amorphous In-Ga-Zn oxide (In:Ga:Zn = 1:4:1), Ga atom (bonded to 4 O at 1.84 to 1.89 Å), defect-free, quenched sample 8
functional: r2SCAN with semicore states
remark: such values missed their lab check; a learned potential made the glass
C_Q (e²qQ/h) of ⁷¹Ga: -19.1 MHz

amorphous SiO2 surface carrying 4.1 × 10¹⁴ OH/cm², band of the C-C stretch of CH3 bonded to C (mixed with the N-C stretch of CH2 bonded to C and N; the lower in wavenumber of 2 such; one mode per cell) at the reacting site after the step O-H* + (O)2Hf(NEtMe)2* → (O)3Hf(NEtMe)* + HNEtMe (earlier: Hf(NEtMe)4 binds at O-H and loses NEtMe as HNEtMe, then the grafted group loses NEtMe as HNEtMe to another O-H), 1.5 nm² cell
functional: rev-vdW-DF2
remark: not checked against measurements; one small patch, and a learned potential made the glass; the product may have lower forms
IR band intensity per simulation cell (electric field along the surface normal): 43 km/mol

solid C9H19BN2 (SMILES [BH3-]c1n(C(C)C)cc[n+]1C(C)C), molecular crystal, space group P21/c, 4 formula units per primitive cell
functional: r2SCAN-D4//rev-vdW-DF2
remark: the same calculation in rev-vdW-DF2 missed its lab check on differences between like compounds; melting and decomposition are ignored; a very soft mode may overstate the entropy and pressure
log10 VP (Pa, 25 °C): 0.1
log10 VP (Pa, 50 °C): 1.4
log10 VP (Pa, 100 °C): 3.6
log10 VP (Pa, 150 °C): 5.2
sublimation temperature at 1 Torr vapor pressure: 338 K

gaseous MoI2, name: molybdenum diiodide
functional: G0W0@ωB97X-D3(BJ)//ωB97X-D3(BJ)
remark: not checked against measurements
binding energy of occupied level 1, counted from the highest, with levels of like energy grouped: 8.3 eV
binding energy of occupied level 2, counted from the highest, with levels of like energy grouped: 8.7 eV
binding energy of occupied level 3, counted from the highest, with levels of like energy grouped: 9.3 eV
binding energy of occupied level 4, counted from the highest, with levels of like energy grouped: 9.4 eV
binding energy of occupied level 5, counted from the highest, with levels of like energy grouped: 9.9 eV
binding energy of occupied level 6, counted from the highest, with levels of like energy grouped: 10.1 eV

single Mo adatom at a close-packed step on vicinal V(110)
functional: transition-state theory on RPBE with PBEsol's prefactor
remark: the same calculation in r2SCAN+rVV10 missed its lab check on barriers; the adatom is metastable, as it's lower once it enters or rearranges the surface; the prefactor is assumed, and may be tenfold off; only a scale, as the barrier is under 3 kT
single-path rate of adatom descent at the step via atomic exchange at 100 °C: 1e+11 s⁻¹
single-path rate of adatom descent at the step via atomic exchange at 250 °C: 2.4e+11 s⁻¹
single-path rate of adatom descent at the step via atomic exchange at 400 °C: 3.8e+11 s⁻¹

wurtzite AlN in P63mc, Be on Al's site next to Ge on Al's site, in its lowest form at each charge
functional: HSE06
remark: its two charges lie on unlike sites or axes; not checked against measurements
(0/+) level relative to the valence band maximum: 0.45 eV
pressure coefficient of ε(+1/0) − E_V: -17 meV/GPa
rate of change with pressure of E_C − E_T for the (+1/0) level: 60 meV/GPa

o-hafnium oxide in Pca21, indium replacing hafnium, charge -2, spin 1/2, about C1 symmetry, nucleus: O with 3 Hf at 2.09 to 2.20 Å and 1 In at 2.41 Å, 2.41 Å from the atom with the most spin
functional: HSE06
remark: this charge is never the stable one; the electron may be partly the host's own
isotropic hyperfine interaction with the oxygen-17 nucleus: -41.2 MHz
anisotropic part b of the ¹⁷O hyperfine interaction (A∥ = a_iso + 2b): -3.02 MHz
¹⁷O quadrupolar coupling constant C_Q: -1.20 MHz
electric field gradient asymmetry parameter: 0.83
spin-up minus spin-down electron count in the atom's Voronoi cell: 0.035 electrons
spin-up minus spin-down s occupation in the atom's PAW sphere: 0.004 electrons

CO on Al/Ni-terminated NiAl(110) with 4.3 preadsorbed Al(CH3) per nm², 0.94 nm² cell
functional: rev-vdW-DF2
shortest C–Ni bond length between adsorbate and surface: 1.76 Å
d(C–O) in the adsorbate: 1.16 Å

C in Fd-3m, Mg on C's site next to O on C's site, charge +2, spin 1, about C3v symmetry, nucleus: C with 4 C at 1.49 to 1.55 Å, 1.49 Å from the atom with the most spin, mean of 6 alike
functional: r2SCAN on HSE06 geometries
spin-up minus spin-down electron count in the atom's Voronoi cell: 0.011 electrons

sphalerite (zinc sulfide), gallium replacing zinc, in the growth that favours it most, with chemical potentials relative to the elements of 0 eV for Ga and -0.41 eV for Zn
functional: r2SCAN with HSE06 band edges
remark: not checked against measurements
E_form at the VBM (q = +1): -1.62 eV
E_form at the VBM (q = -1): 4.62 eV
formation energy with the Fermi level at midgap: 0.06 eV

free-standing Hf0.5Zr0.5O2 slab (parent phase: monoclinic P21/c, orientation: (011), cation layers: 8), Hf and Zr in alternate planes, with 3 NH3 taken up on each face per 38 Å² cell
functional: r2SCAN+rVV10
remark: not checked against measurements; sensitive to the arrangement of H
average bond length d of NH2 with 2 cation neighbors on the higher-vacuum-level side: 2.26 Å
average Bader charge q(NH2) at sites with 2 nearest-neighbour cations on the face of higher vacuum level: -0.63 e
average cation–NH3 bond length for NH3 coordinated to 1 cation on the higher-vacuum-level face: 2.43 Å
average net Bader charge of NH3 with 1 cation neighbor at the higher-vacuum-level surface: 0.04 e
mean d(M–O_3c) on the higher-E_vac face: 2.12 Å
average Bader charge of O bonded to 3 cations at the surface with the higher vacuum level: -1.32 e

SiH4 on Si-terminated NbSi2(10-12) with a preadsorbed CH3O density of 7.8 × 10¹⁴ cm⁻², 1.53 nm² cell
functional: r2SCAN+rVV10//rev-vdW-DF2
remark: the same calculation in rev-vdW-DF2 missed its lab check on clean surfaces; the surface itself rearranges; an adsorbed state may be short-lived; it may split as it lands
adsorption energy E_ads (negative = bound): -0.18 eV

4H-silicon carbide, ruthenium in an interstitial position, 4H polytype, charge -1, spin 1/2, about C1 symmetry, nucleus: Si with 4 C at 1.76 to 1.90 Å, 3.81 Å from the atom with the most spin
functional: r2SCAN on HSE06 geometries
spin-up minus spin-down electron count in the atom's Voronoi cell: 0.009 electrons

β-Si3N4(0001) with 6.0 Si-H and 6.0 NH per nm², etch step (*N)2(*NH)SiH + HCl(g) → (*N)(*NH)SiHCl + *NH (HCl breaking the Si-N back bond (to *N)), 1.50 nm² cell
functional: HSE06-D3(BJ)//r2SCAN+rVV10 with a ωB97M-V cluster correction
remark: r2SCAN+rVV10 missed its lab check on barriers
activation barrier relative to the adsorbed reactants: 1.20 eV
transition-state energy relative to the separated reactants: 0.91 eV
reverse barrier: 0.03 eV

amorphous In-Ga-Zn oxide (In:Ga:Zn = 1:1:2), Ga atom (bonded to 4 O at 1.82 to 1.85 Å), defect-free, quenched sample 8
functional: LAK on r2SCAN geometries
remark: such values missed their lab check; a learned potential made the glass
C_Q (e²qQ/h) of ⁷¹Ga: -8.7 MHz

bare Ni(111), ordered monolayer of the thiol C12H26S (R-SH → RS* + ½ H2, R = dodecyl)
functional: r2SCAN+rVV10 on rev-vdW-DF2 geometries
remark: not checked against measurements; a small difference, which magnifies errors; at one density or more, not fully relaxed
incremental reaction energy per added molecule (4.81 → 5.50 nm⁻², negative if exothermic): -3.2 eV

6-layer WSe2 slab with layer registry AbA BcB CaC AbA BcB AbA, anions in capitals, sites lettered from the bottom, anions in capitals
functional: r2SCAN+rVV10
lattice constant (fixed at the monolayer value): 3.303 Å
electrostatic potential difference (vacuum above minus vacuum below): -146.8 mV
out-of-plane polarization P_2D (positive upward): -1.3 pC/m

Si on C's site near the interface of nitrided SiO2 on the polar faces of 4H-SiC, 0.7 Å into the 4H-SiC from interface 1, the Si face, (0001), of 4H-SiC against nitrided SiO2, at a site bonded to 4 Si
functional: HSE06
remark: one site in one model
net spin magnetic moment in charge state +2: 0.00 Bohr magnetons
shortest bond length of the Si atom, to C, charge state +2: 1.855 Å
net atomic charge on the Si atom from IAO population analysis, charge state +2: 0.88 e

amorphous SiBCN with 8% H (modelled as Si28B24N54C8H10), reaction B-N + HBr → B-Br + H-N of one molecule with one B-N bond, at one 1.43 Å bond picked as typical, with the attacked B bonded to 2 N and 1 C, and the leaving N to 2 B and 1 Si at angles of 107° and 120° to the bond
functional: rev-vdW-DF2 on r2SCAN+rVV10 geometries
remark: not checked against measurements; the glass is a bond-switching model; this glass's gap and easiest reactions may be those of defects
energy of the unreacted molecule adjacent to the bond vs. the isolated molecule and guest-free glass: -0.77 eV

cyclo[C(CF3)CHC(CF3)OSiO] adsorbed on Ir(111)
functional: rev-vdW-DF2
remark: this method missed its lab check
formation energy referenced to gas-phase HF, CH4, H2O, SiH4 and H2: 6.37 eV

beta-gallium oxide in C2/m, tin replacing gallium neighboring zinc replacing gallium, charge +1, spin 1/2, on the Ga site with 4 O at a mean 1.84 Å and the Ga site with 6 O at a mean 2.00 Å, about Cs symmetry, nucleus: Ga with 6 O at 1.92 to 2.08 Å, 2.05 Å from the atom with the most spin, mean of 2 alike
functional: HSE06
⁶⁹Ga quadrupolar coupling constant C_Q: 14.3 MHz
electric field gradient asymmetry parameter: 0.56
spin-up minus spin-down electron count in the atom's Voronoi cell: -0.006 electrons
spin-up minus spin-down s occupation in the atom's PAW sphere: -0.003 electrons
p-orbital spin population in the atom's PAW sphere: -0.006 electrons
d-projected spin magnetization within the atom's PAW sphere: -0.001 electrons

hafnon (hafnium silicate), yttrium replacing hafnium neighboring hydrogen in an interstitial position, charge 0, atom: Si with 4 O at 1.60 to 1.69 Å, 2.2 Å from the defect
functional: PBEsol ΔSCF on r2SCAN geometries
remark: such values missed their lab check; the frozen core may make Si's shifts 10 to 20% too large
Si 2p XPS chemical shift relative to the defect-free host: 0.53 eV

orthorhombic zirconium disilicide in Cmcm, nickel diffusing by the vacancy mechanism, on Zr's site, paired with a vacancy of Zr, axes c < a < b
functional: optB86b-vdW on r2SCAN geometries
remark: the same calculation in r2SCAN missed its lab check
activation energy of diffusion at a fixed vacancy concentration: 3.28 eV

rocksalt-structured ZnO with substitutional Si (2.08% of cation sites) and charge-compensating cation vacancies (2.08% of cation sites), stress-free, one quasi-random Zn46SiO48 cell
functional: HSE06 on r2SCAN+rVV10 geometries
remark: not checked against measurements
ΔE_v relative to wurtzite (anion alignment): -0.12 eV
conduction band minimum relative to that of the wurtzite phase, anion-aligned: 0.25 eV